Computed values

Q: What does PBEsol give for Ti₃NiSi₄ [Pm] (biaxial ε∥ = -3%, (100) plane)?
A: The theoretical electronic band gap is 0.0 eV.